r2SCAN predicts that a Zn atom (bonded to 4 O; 3.70 Å from the defect) at interstitial H (charge +1; as a hydroxyl; nearest metals Zn at 2.4 Å, Ga at 2.6 Å, Ga at 2.6 Å, In at 3.1 Å and Zn at 3.2 Å) in amorphous InGaZnO4 of low density (5.53 g/cm³) (remark: such values missed their lab check; a learned potential made the glass) has a ⁶⁷Zn C_Q of -21.4 MHz and an asymmetry parameter of the nuclear quadrupole interaction of 0.85.
r2SCAN+rVV10 gives gadolinium and tantalum co-doped tetragonal-phase Hf0.5Zr0.5O2 (P42/nmc), at 3.12% and 3.12% of cation sites, respectively (stress-free, one quasi-random Hf15Zr15GdTaO64 cell) an effective number of nearest neighbors of Ta of 4.6, a mean bond length around Ta of 1.948 angstrom, an effective number of nearest neighbors of O of 3.3 and a mean bond length around O of 2.142 angstrom.
HSE06 gives Fe on Mo's site in free-standing monolayer 2H-MoSe2 (remark: may be a broken-symmetry spin state; such sites, shapes and spins missed their lab check) a spin magnetic moment per supercell, charge state +2 of 0.0 Bohr magnetons, a spin magnetic moment per supercell, charge state +1 of 1 Bohr magnetons, a spin magnetic moment per supercell, charge state 0 of 2 Bohr magnetons and a spin magnetic moment per supercell, charge state -1 of 3 Bohr magnetons.
HSE06 predicts that polar orthorhombic (Pca21) Hf0.5Zr0.5O2 with Sc on 6.25% of the cation sites and W on 3.12% of the cation sites (stress-free, one quasi-random Zr15Hf14Sc2WO64 cell) (remark: not checked against measurements) has an isotropic aggregate bulk modulus, (K_V + K_R)/2 of 199 GPa and a G_H of 109 GPa.
BEEF-vdW on rev-vdW-DF2 geometries gives an ordered monolayer of the silanetriol C11H24O3Si (O-H* + R-Si(OH)3 → O-Si(OH)2R* + H2O, R = undec-10-enyl) on SiO2(101) (α-cristobalite, 4.9 single Si-OH/nm²) (remark: not checked against measurements; the silanes aren't cross-linked; a small difference, which magnifies errors) an incremental reaction energy per added molecule (2.45 → 4.90 nm⁻², negative if exothermic) of -1.0 eV.
PBEsol gives Ru_2 on clean IrO2(110) (lowest form found, unreacted with the surface) (remark: the same calculation in r2SCAN+rVV10 missed its lab check; the thin slab distorts) an energy per atom relative to the bulk metal of 2.06 eV and an E_b = (E_slab + n E_atom − E_cluster/slab)/n of 5.71 eV.
r2SCAN+rVV10//rev-vdW-DF2 gives SiH3N(C(CH3)(NCH3))(CH3)(a) fragmentation to SiH2N(C(CH3)(NCH3))(CH3)(a) + H(a) on (111)-oriented CoSi2 with a terminating layer of Si (remark: the same calculation in rev-vdW-DF2 missed its lab check; the saddle is mainly another motion than the bond's breaking) a forward activation barrier from the adsorbed reactant of 0.42 eV and an apparent activation energy relative to the gas-phase reactant of -0.83 eV.
transition-state theory on optB88-vdW//r2SCAN+rVV10 gives pyridine adsorbed on wurtzite CoO(0001) with 5.7 bridging OH per nm² (a model of native cobalt oxide) (1.40 nm² cell, gas at 10 Pa) (remark: not checked against measurements; includes a rearrangement of the surface; this method nearly closes the oxide's gap) a common logarithm of the fraction of sites occupied by the intact molecule at equilibrium at 250 °C, disregarding reactions of -1.9.
rev-vdW-DF2 gives SiClN(C(CH3)(NCH3))(CH3)* + Cl* formation from SiCl2N(C(CH3)(NCH3))(CH3)* on (111)-oriented, Ni/Si-terminated NiSi (remark: not checked against measurements) a surface reaction energy ΔE, each adsorbate in its own cell of -0.22 eV.
ωB97X-D3(BJ) predicts that the gas-phase abstraction TS for MoO2Br2 + H → MoO2Br + HBr (doublet path) has a length of the breaking Mo–Br bond of 2.57 angstrom, a Mayer bond order of the scissile molybdenum–bromine bond of 0.72, a forming H–Br bond length of 1.95 angstrom and a Mayer bond order between the bond-forming H and Br atoms of 0.29.
HSE06 on r2SCAN+rVV10 geometries gives Hf0.5Zr0.5O2:Gd (Pca2₁, 6.25% cation-site substitution, 1.56% of O sites vacant for charge balance) ((111) film at +1% biaxial strain, one quasi-random Hf15Zr15Gd2O63 cell, uniform polarization reversal through the tetragonal structure) (remark: the tetragonal structure is distorted; 4f levels left out) a calculated energy gap (at the transition state) of 5.21 eV.
PW6B95-D3(BJ)//ωB97X-D3(BJ) predicts that the precursor complex of the gas-phase MoOF4 + SiH3OH reaction yielding Mo(OSiH3)(OH)F4 (singlet; second reactant: a molecular model of a lone silanol, in its smallest model; surface modeled: silica) (remark: not checked against measurements) has a relative enthalpy at 298 K (vs. separated reactants) of -61.4 kJ mol⁻¹.